Computed values

intermetallic TaFe4Zn [No. 216]
functional: GGA-PBEsol
average DOS within approximately ±0.4 eV of the Fermi level: 0.812 states/eV per atom
spin polarization ratio near the Fermi energy: -9.71 %
largest atomic spin magnetic moment: 1.541 μB

Hf3C2Si [No. 194], Ge substituting for Si (Ge(Si)), 25% Ge substitution
functional: GGA-PBEsol
average DOS within approximately ±0.4 eV of the Fermi level: 0.252 states/eV per atom

Sc2GeO5 [No. 15], neutral O vacancy (V(O)) (site 7 of 8), supercell of 48 atoms
functional: HISS
calculated largest energy gap near the Fermi level: 4.428 eV
calculated gap between the highest occupied and lowest unoccupied levels: 2.680 eV

intermetallic V2WFe(110) surface [No. 225], 8.3-Å-thick slab
functional: r2SCAN+rVV10
calculated VBM–CBM gap: 0.00 eV

intermetallic In6Al7 [No. 166], neutral Al vacancy (V(Al)) (6-fold site), supercell size: 26 atoms, chemical potential limit: Al-rich
functional: mBEEF
remark: doubtful: it includes the strain energy of another functional's geometry
E_f: 0.49 eV

Zn8S3Se2Te3 [No. 6], P substituting for Se (P(Se)) (site 2 of 2), 1 of 4 replaced
functional: r2SCAN+rVV10
energy of substitution: 1.70 eV

Zr2HfNbSi4Bi4 [No. 107]
functional: GGA-PBEsol
heat of formation: -0.43 eV atom⁻¹

A15 Mo3Pt, Mn substituting for Mo (Mn(Mo)), 1 of 24 replaced
functional: MACE-MPA-0 (machine-learned potential)
energy of substitution: 0.08 eV

Zr2VAuN (zirconium vanadium gold nitride) [No. 123], Cr substituting for vanadium (Cr(V)), 25% Cr substitution
functional: r²SCAN
remark: doubtful
a-axis length: 4.474 Å
unit-cell parameter c: 3.990 Å
change in cell volume per atom: 0.943 %

Fe5Si [P-3m1]
functional: PBEsol+DMFT
maximum dynamically screened moment of a d shell in the paramagnetic state: 2.210 μB
largest instantaneous d-shell moment m_inst: 2.533 μB

Cs2AgCl7 (cesium silver chloride) [No. 12], neutral Cl vacancy (V(Cl)) (2-fold site), 30-atom cell, μi = μi(pure element)
functional: PET-OMat-S (machine-learned potential)
E_f: 1.10 eV

K2LiScCl6 [I4/m], (100) surface, 3.4 Å film
functional: HSE
ionization energy: 7.37 eV

MoW2ZrS6Te2 [No. 44]
functional: r2SCAN+D3(BJ)
heat of formation: -0.89 eV atom⁻¹

TlCdInBr6 (thallium cadmium indium bromide) [No. 149], (11-20) surface, 10.5-Å-thick slab
functional: DFT-LDA
electron affinity: 4.26 eV

bcc iron [No. 229], substitutional Ag atom (Ag(Fe)), 1 of 32 replaced
functional: r²SCAN
a-axis length: 2.878 Å
average bond length at the dopant site (8 nearest neighbors): 2.577 Å
change in cell volume per atom: 1.412 %

Ti2WMoS8 (titanium tungsten molybdenum sulfide) [No. 25]
functional: HSE06+D3(BJ)
average DOS within approximately ±0.4 eV of the Fermi level: 0.321 states/eV per atom

Hf2GaN [P63/mmc], (10-10) surface, 11.0 Å film
functional: GGA-PBEsol
surface formation energy: 2.55 J/m2

Mo2S3Te [C2/m], neutral Mo-on-Te antisite, 24-atom cell, from the pure elements
functional: HSE
remark: doubtful: it includes the strain energy of another functional's geometry
E_f: 4.02 eV

intermetallic Mg6Rh2Pt [No. 164], Ir substituting for Pt (Ir(Pt)), 1 of 4 replaced
functional: r²SCAN
energy of substitution: 1.09 eV

HfZr4Se7Te3 [No. 156], neutral Zr vacancy (V(Zr)) (site 4 of 4), supercell of 45 atoms
functional: r2SCAN+D3(BJ)
average DOS within approximately ±0.4 eV of the Fermi level: 0.329 states/eV per atom

Ti4Mo [P21/m], (100) surface, 8.9 Å film
functional: r²SCAN
mean nearest-neighbour distance: 2.645 Å
slab thickness between the outermost nuclei: 8.112 Å
shortest interatomic contact: 2.582 Å

CuAg5Sn2Sb2 (copper silver tin antimonide) [No. 6]
functional: GGA-PBEsol
mass per unit volume: 8.941 g/cm³
mean nearest-neighbour distance: 2.771 Å
a-axis length: 5.716 Å
length of lattice vector b: 4.233 Å
unit-cell parameter c: 8.483 Å
β angle of the conventional unit cell: 101.3 degrees

intermetallic Pd4NiIn5(110) surface [No. 123], 6.8-Å-thick slab
functional: HSE
average DOS within approximately ±0.2 eV of the Fermi level: 0.383 states/eV per atom

WPt2Ge3 (tungsten platinum germanide) [No. 26]
functional: HSE
average DOS within approximately ±0.4 eV of the Fermi level: 0.172 states/eV per atom